Simulation summary

Q: What does DFT (r2SCAN) give for ZrTi2Pd5 (I4/mmm)?
A: The N(E) within ~0.4 eV of E_F is 0.651 states/eV per atom and the E − E(Imm2 ordering) is 12.42 meV per atom.

Task: estimate the PET-OMat-S (machine-learned potential) result for cubic Zr4Ni5Au3Sn4 (P-43m).
Answer: mean atomic volume 17.4 A^3/atom

Q: What does DFT (PBEsol) give for Y3InAlN5 (R3m)?
A: The electron effective mass m* is 0.39 m₀.

Q: What does PBEsol+DMFT give for tetragonal BaMgCo5P2 (P4/mmm)?
A: The largest screened d-shell local moment in the paramagnetic phase is 1.358 Bohr magnetons, the maximum instantaneous local moment of a d shell is 1.730 Bohr magnetons and the effective mass enhancement is 3.457.

Task: estimate the PET-MAD-S 1.6 (machine-learned potential) result for orthorhombic Pd4Cu3Ag2 (Immm).
Answer: E_form -0.04 eV/atom

Q: What does MS2 give for tetragonal Na3GaI4 (I4/mmm) (remark: doubtful: it includes the strain energy of another functional's geometry)?
A: The E_form is -1.15 eV/atom.

Q: What does DFT (LDA) give for orthorhombic BaSrAgCuO4 (Pmmm)?
A: The N(E) within ~0.2 eV of E_F is 0.214 states/eV per atom.

Q: What does hybrid DFT (HSE06) give for triclinic C14H14PtO16 (P-1) (remark: doubtful: it includes the strain energy of another functional's geometry)?
A: The E_form is -0.71 eV/atom.

Task: estimate the DFT (r2SCAN) result for In2Al3As4Bi (I-4m2).
Answer: E_form -0.38 eV/atom

Q: What does DFT (PBEsol) give for Cs2H2Te (C2/c) (+1% biaxial strain in the (010) plane)?
A: The electron effective mass m* is 0.54 m₀.

Q: What does PET-OMat-S (machine-learned potential) give for hexagonal ZrMnGe (P-62m)?
A: The mean atomic volume is 16.4 A^3/atom.

Task: estimate the DFT (r2SCAN) result for orthorhombic Co5PdGe3 (Amm2) (remark: doubtful).
Answer: E_form -0.05 eV/atom